First-principles data

Si(001)/Si$_2$N$_2$O system, Si dangling bond (backed by three Si, a centre of the Pb family) with N in place of the Si near the interface, d$_{int}$ = 0.9 Å (in Si, from interface #1) by DFT-r2SCAN (remark: one site in one model; shallow levels aren't counted) => thermodynamically stable charge state with the Fermi level at the Si valence band maximum 0.00 e, stable charge q with the Fermi energy at the bottom of the Si conduction band -1 e
near-interface As_Si in the Si$_4$O$_5$N$_2$/Si(001) system, 1.6 Å from interface 2 in a-Si$_4$O$_5$N$_2$, coordinated by 1 N and 3 O by HISS (remark: one site in one model; shallow levels aren't counted; includes a wider rearrangement of the stack) => thermodynamically stable charge state with the Fermi level at the Si valence band maximum 1 e, stable charge q with the Fermi energy at the bottom of the Si conduction band 0.00 e
F at an O vacancy near the interface of HfO$_2$/SiO$_2$ on Si(001) (structural model 2), 0.0 Å into the silicon from its upper (001) interface with SiO$_2$ (interface 1) by TASK (remark: one site in one model; shallow levels aren't counted) => thermodynamically stable charge state with the Fermi level at the Si valence band maximum 1 e, stable charge q with the Fermi energy at the bottom of the Si conduction band -1 e
interstitial H near the interfaces of the Si(001)/SiO$_2$/ZrO$_2$ stack, 0.7 Å into a-SiO$_2$ from interface 2 (first SiO$_2$-ZrO$_2$ interface), bonded to 1 O for q = +1, to 1 Zr for q = -1 by DFT-HSE06 (remark: one site in one model; shallow levels aren't counted; its depth differs with its charge) => thermodynamically stable charge state with the Fermi level at the Si valence band maximum 1 e, stable charge q with the Fermi energy at the bottom of the Si conduction band -1 e
Si dangling bond (backed by two O and one Si) with added S near the interface of SiO2 on Si(001) (model 2), 0.9 Å from interface 1 on the amorphous SiO$_2$ side by TASK (remark: one site in one model; shallow levels aren't counted; a lower structure may be missing; the passivant also bonds to other atoms; includes a wider rearrangement of the stack; its rebonding leaves an atom further out short of a bond) => thermodynamically stable charge state with the Fermi level at the Si valence band maximum 0.00 e, stable charge q with the Fermi energy at the bottom of the Si conduction band -1 e
interstitial hydrogen near the HfO$_2$/Si(001) heterointerface, 0.5 Å into the Si from interface 2, the lower (001) face of Si against HfO2, bonded to 1 O at charge +1, bonded to 2 Hf at charge -1 by TASK (remark: one site in one model; shallow levels aren't counted; its depth differs with its charge) => thermodynamically stable charge state with the Fermi level at the Si valence band maximum 1 e, stable charge q with the Fermi energy at the bottom of the Si conduction band -1 e